compound, case, functional, remark, result
α-cristobalite SiO2(101) surface with 4.9 single silanol groups per nm², "band of the scissor of CH2 bonded to two C (one mode per cell) at the reacting site after the step O-H* + Ru(EtCp)(dmpd) → O-Ru(EtCp)* + Hdmpd (dmpd = 2,4-dimethylpentadienyl), computational cell 1.6 nm² in area", rev-vdW-DF2, not checked against measurements; the product may have lower forms, IR intensity per cell with the field normal to the surface 2.1 km/mol
Si(001)-(2×1):H surface (termination intact outside the sites involved), "band of the rock of GeH3 bonded to Ge (mixed with the rock of GeH3 bonded to Si; 2 modes per cell) at the reacting site after the step Ge2H6(g) → GeH3* + GeH3* (at neighbouring atoms of two dimers in one row (bare Si and bare Ge)), computational cell 2.4 nm² in area", GGA-PBEsol, not checked against measurements; the product may have lower forms, IR intensity per cell with the field normal to the surface 0.6 km/mol
"Si0.5Ge0.5(100), with OH on each dimer's Si and H on its Ge, on alternate sides of the row", "band of the Ge-H stretch of GeH bonded to Ge and two Si (mixed with the Ge-H stretch of GeH bonded to two Ge and Si; 2 modes per cell), 1.2 nm² cell", GGA-PBEsol, not checked against measurements; one random arrangement of the alloy, IR intensity per cell with the field normal to the surface 29 km/mol
clean (0001) surface of ruthenium, "band of the bend of CH bonded to two C and Ru (mixed with the C-C stretch of CH bonded to two C and Ru; the highest in wavenumber of 7 such; one mode per cell) at the reacting site after the step aniline → NHPh* + H* (aniline dissociates at a bond to H), computational cell 1.0 nm² in area", r2SCAN+rVV10, not checked against measurements; the product may have lower forms, IR intensity per cell with the field normal to the surface 0.6 km/mol
(0001) surface of β-Si3N4 bearing 6.0 NH2 and 6.0 NH per square nanometer, "band of the antisymmetric deformation of CH3 bonded to Si (4 modes per cell) at the reacting site after the step N-H* + SiMe3(NMe2) → N-SiMe2(NMe2)* + CH4, computational cell 1.5 nm² in area", GGA-PBEsol, not checked against measurements; the product may have lower forms, IR intensity per cell with the field normal to the surface 0.9 km/mol
OH-terminated α-Al2O3(0001) with 15.3 bridging OH nm⁻², "band of the bend of OH bonded to two Al (mixed with the bend of OH bonded to two Al and Hf; the 2nd highest in wavenumber of 4 such; 2 modes per cell) at the reacting site after the step O-H* + O-HfCl3* → (O)2HfCl2* + HCl (earlier: HfCl4 binds at O-H and loses Cl as HCl), computational cell 1.4 nm² in area", r2SCAN+rVV10, not checked against measurements; the product may have lower forms, IR intensity per cell with the field normal to the surface 7.2 km/mol
"fluorinated monoclinic HfO2(-111), with 18.3 F per nm²", "band of the Hf-F stretch of F bonded to two Hf (mixed with the antisymmetric Hf-F stretch of F bonded to three Hf; skeletal bend at Hf bonded to five F and three O; 6 modes per cell), computational cell 1.3 nm² in area", rev-vdW-DF2, "not checked against measurements; less sure, as it couples to atoms that were held", IR intensity per cell with the field normal to the surface 47 km/mol
amorphous InGaZnO4 surface model (OH coverage = 6.9 nm⁻²), "band of the Ga-O stretch of OH bonded to Ga (mixed with the bend of OH bonded to two Zn; the lower in wavenumber of 2 such; one mode per cell), computational cell 1.2 nm² in area", r2SCAN+rVV10, "not checked against measurements; one small patch, and a learned potential made the glass", IR intensity per cell with the field normal to the surface 8.7 km/mol
clean (0001) surface of cobalt, "band of the skeletal bend at S bonded to C and three Co (mixed with the Co-S stretch of S bonded to C and three Co; skeletal bend at Co bonded to 9 Co and S; one mode per cell) at the reacting site after the step EtSH → SEt* + H* (EtSH dissociates at a bond to H), computational cell 0.8 nm² in area", rev-vdW-DF2, not checked against measurements; the product may have lower forms, IR intensity per cell with the field normal to the surface 0.0 km/mol
amorphous Ta2O5 with 4.7 OH per nm², "band of the Ta-O stretch of OH bonded to Ta (the higher in wavenumber of 2 such; 3 modes per cell), 1.3 nm² cell", r2SCAN+rVV10, "not checked against measurements; one small patch, and a learned potential made the glass", IR intensity per cell with the field normal to the surface 180 km/mol
clean AlAs(110), "band of the skeletal bend at C bonded to As and three C (mixed with the bend of AsH bonded to Al and C; bend of AsH bonded to three Al; the 2nd highest in wavenumber of 3 such; one mode per cell) at the reacting site after the step AsH2C(CH3)3(g) → AsHC(CH3)3* + H* (at two bonded surface atoms (bare Al and bare As)), computational cell 1.4 nm² in area", GGA-PBEsol, "not checked against measurements; the product may have lower forms; rough, from few k-points", "absolute IR intensity A per cell (E ∥ surface, both directions summed) 2.2 km/mol"
H-passivated Ge(100)-2×1 surface made up of H–Ge–Ge–H dimers, "band of the N-C stretch of CH3 bonded to N (mixed with the C-C stretch of CH3 bonded to C; skeletal bend at Hf bonded to Ge and three N; the lower in wavenumber of 2 such; 3 modes per cell) at the reacting site after the step Ge-H* + Hf(NEtMe)4 → Ge-Hf(NEtMe)3* + HNEtMe, computational cell 1.3 nm² in area", rev-vdW-DF2, not checked against measurements; the product may have lower forms, IR intensity per cell with the field normal to the surface 15 km/mol
"hydroxylated MgO(111), with 13.1 bridging OH per nm²", "band of the O-H stretch of weakly hydrogen-bonded OH bonded to Hf and three Mg (2 modes per cell) at the reacting site after the step O-H* + HfCl4 → O-HfCl3* + HCl, computational cell 0.9 nm² in area", rev-vdW-DF2, not checked against measurements; the product may have lower forms, IR intensity per cell with the field normal to the surface 1.4 km/mol
hydroxylated (0001)-oriented wurtzite ZnO surface with 5.6 × 10¹⁴ bridging OH/cm², "band of the antisymmetric C-H stretch of CH3 bonded to Si (6 modes per cell) at the reacting site after the step O-H* + SiMe3(NMe2) → O-SiMe3* + HNMe2, computational cell 1.1 nm² in area", r2SCAN+rVV10, not checked against measurements; the slab has an unscreened polarization field; the product may have lower forms, IR intensity per cell with the field normal to the surface 38 km/mol
"zinc-blende ZnS(110) with 1 ML of H2S (one per surface Zn), one-third dissociated into SH and H", "band of the bend of SH bonded to Zn (mixed with the bend of SH bonded to three Zn; one mode per cell), computational cell 1.2 nm² in area", rev-vdW-DF2, not checked against measurements, IR intensity per cell with the field normal to the surface 2.3 km/mol